| compound | system | functional | remark | thermochemical threshold at 0 K [eV] |
|---|---|---|---|---|
| the gas-phase dissociative ionization e⁻ + TeOF2 → TeF2⁺ + O + 2 e⁻ | - | B2GP-PLYP-D3(BJ)//ωB97X-D3(BJ) | not checked against measurements | 13.53 |
| the gas-phase dissociative ionization e⁻ + IrI2 → IrI + I⁺ + 2 e⁻ | - | CCSD(T)//ωB97X-D3(BJ) | not checked against measurements; includes a large, rough spin-orbit shift | 13.02 |
| gas-phase dissociative ionization e⁻ + CH2C≡CH → CHCCH⁺ + H + 2 e⁻ | parent molecule: propargyl radical | CCSD(T)//ωB97X-D3(BJ) | not checked against measurements | 13.09 |
| the gas-phase dissociative ionization e⁻ + TaCl4(OtBu) → TaCl4⁺ + OtBu + 2 e⁻ | - | PBE0-D3(BJ)//ωB97X-D3(BJ) | not checked against measurements | 11.30 |
| gas-phase dissociative ionization e⁻ + BMeBr → BMe + Br⁺ + 2 e⁻ | - | ωB97M-V//ωB97X-D3(BJ) | not checked against measurements | 14.83 |
| gas-phase ion-pair formation e⁻ + AlH2(OiPr) → AlH2⁻ + OiPr⁺ (rearranged) + e⁻ | - | CCSD(T)//ωB97X-D3(BJ) | not checked against measurements | 9.64 |
| gas-phase dissociative ionization e⁻ + SiMe2(SH) → SiMe(SH)⁺ + CH3 + 2 e⁻ | - | B2GP-PLYP-D3(BJ)//ωB97X-D3(BJ) | not checked against measurements | 10.33 |
| dissociative attachment of a free electron to an isolated VF molecule producing V and F⁻ | - | CCSD(T)//ωB97X-D3(BJ) | not checked against measurements; a ground state's spin is unsure | 2.22 |
| electron-induced heterolytic cleavage GeHF2Cl → GeHF2⁺ + Cl⁻ in the gas phase | - | r²SCAN-D4//ωB97X-D3(BJ) | not checked against measurements | 9.58 |
| gas-phase dissociative electron attachment e⁻ + ZnMe(OiPr) → Zn(OiPr) + CH3⁻ | - | ωB97M-V//ωB97X-D3(BJ) | not checked against measurements | 3.19 |
| gas-phase dissociative electron attachment e⁻ + WF6(NHMe2) → WF5(NHMe2)⁻ + F | - | ωB97M-V//ωB97X-D3(BJ) | not checked against measurements | 2.08 |
| EI fragmentation GaF2(OH) + e⁻ → [OH]⁺ + GaF2 + 2e⁻ (gas phase) | - | CCSD(T)//ωB97X-D3(BJ) | not checked against measurements | 17.28 |
| gas-phase electron-impact dissociative ionization CrO2Cl(NH2) + e⁻ → O⁺ + CrOCl(NH2) + 2e⁻ | - | r²SCAN-D4//ωB97X-D3(BJ) | not checked against measurements; the double hybrid and the other functionals disagree | 18.86 |
| reaction SnH(NH2)3(g) + e⁻ → SnH(NH2)2⁻(g) + NH2(g) | - | CCSD(T)//ωB97X-D3(BJ) | not checked against measurements | 1.30 |
| gas-phase ion-pair formation e⁻ + HNEtMe → C2H5⁻ + NHMe⁺ (rearranged) + e⁻ | parent molecule: ethylmethylamine | PBE0-D3(BJ)//ωB97X-D3(BJ) | not checked against measurements | 9.79 |
| electron-attachment-induced cleavage of vapor-phase SnBr3I into neutral SnBr3 and the atomic iodine anion | - | CCSD(T)//ωB97X-D3(BJ) | not checked against measurements | -0.59 |